First-principles data

- a-InGaZnO₄ (cooling rate 270 K/ps), Zn atom (bonded to 4 O; 3.89 Å from the defect) at interstitial H (charge -1; as a hydroxyl; nearest metals Ga at 2.5 Å, Ga at 2.6 Å, Zn at 2.6 Å, Ga at 2.8 Å and Zn at 2.9 Å): r²SCAN (remark: such values missed their lab check; a learned potential made the glass; it may ionize in a larger cell; metals trap two of the electrons, and in HSE06 such forms are almost never as stable as charge +1) nuclear quadrupole coupling constant C_Q of ⁶⁷Zn 32.1 MHz, electric-field-gradient (EFG) asymmetry η 0.59